Computed values

formula, case, functional, remark, calculated band gap (counting any defect levels) [eV]
layered hexagonal (held flat) AlN with compensating vacancies on 4.17% of the cation sites and compensating vacancies on 4.17% of the N sites, unstrained Al₄₆N₄₆ supercell, r²SCAN, the same calculation in HSE06 missed its lab check, 2.10